Calculated properties

Compound, Space group, Functional, Remark, Energy of mixing from BaTiO3 and BaSnO3 in the R3m structure [meV/atom]
SnTiBa2O6, Fm-3m, LDA, -, -9.024
SnTi3Ba4O12, R3m, PBE0, doubtful: it includes the strain energy of another functional's geometry, -3.000